Computed values

La₃Rh₄Ge₄ [I4̄3m] by DFT (r2SCAN) => number of electrons in occupied 5d states per La atom 2.1, centroid of the occupied La 5d PDOS (E_F = 0) -2.72 eV, number of electrons in occupied 4f states per La atom 0.2, centroid of the occupied La 4f PDOS (E_F = 0) -2.09 eV, number of electrons in occupied 4d states per Rh atom 8.3, centroid of the occupied Rh 4d PDOS (E_F = 0) -3.13 eV
Sr₃Pd₄Si₂ [C2/m] by DFT (r2SCAN) => K_0 59 GPa
C₁₇H₁₅IO₂S [P1̄] by r2SCAN+rVV10 => number of electrons in occupied 3p states per S atom 2.7, occupied S 3p band center relative to the valence band maximum -5.34 eV, number of electrons in occupied 5p states per I atom 4.9, occupied I 5p band center relative to the valence band maximum -1.77 eV
CaGe3 [R-3m] by DFT (r2SCAN) => intensity reflection coefficient at 450 nm 67 %, intensity reflection coefficient at 550 nm 70 %, intensity reflection coefficient at 633 nm 73 %, intensity reflection coefficient at 650 nm 73 %
Pd₁₅PtIn₄ [P4/mmm] by DFT (r2SCAN) => product of resistivity and electron mean free path along the least favourable axis 20.6 ×10⁻¹⁶ Ω m²
La4CmN5 [I4] by r2SCAN shifted to the HSE06 gap => n_⊥c (λ = 589 nm) 3.38, n_c(589 nm) 3.19
CuAuI2 [Pm] by r2SCAN+rVV10 => m_h* along b 0.22 m_0, hole effective mass at 16° from the c axis 0.91 m_0, hole effective mass at 16° from the normal to the bc plane 4.5 m_0
ScMgPdIn [F-43m] by DFT (r2SCAN) => imaginary dielectric function ε_2 (interband only) at 0.5 eV 0.69, imaginary dielectric function ε_2 (interband only) at 0.75 eV 1.2, imaginary dielectric function ε_2 (interband only) at 1 eV 23, imaginary dielectric function ε_2 (interband only) at 1.25 eV 23, imaginary dielectric function ε_2 (interband only) at 1.5 eV 32, imaginary dielectric function ε_2 (interband only) at 2 eV 20